Simulation summary

Task: estimate the PBEsol result for orthorhombic TaNbSi [No. 69].
Answer: Debye temperature ΘD from the average sound velocity 430.4 K

Task: estimate the PBEsol result for tetragonal Hf2ZrNi [No. 123].
Answer: Debye temperature ΘD from the average sound velocity 276.5 K

Q: What does r2SCAN give for monoclinic KScSeS [No. 12]?
A: The Debye temperature ΘD from the average sound velocity is 350.2 K.

Task: estimate the PBEsol result for rhombohedral Na2PbGeCl6 [No. 146].
Answer: Debye temperature ΘD from the average sound velocity 153.4 K